Calculated properties

compound & symmetry & method & ΔE$_{mix}$ vs. Cmm2 Ga$_2$Al$_2$As$_3$Sb and Cmm2 Ga$_2$In$_2$As$_3$Sb [meV/atom] \\
\hline
ordered Ga$_{0.5}$Al$_{0.25}$In$_{0.25}$As$_{0.75}$Sb$_{0.25}$ & Cm, No. 8 & GGA-PBEsol & 4.048 \\